Computed values

Within PBE+D3(BJ), Sn₂V₂S₇Se [P3m1] is found to have a total magnetic moment per atom of 0.17 μB per atom.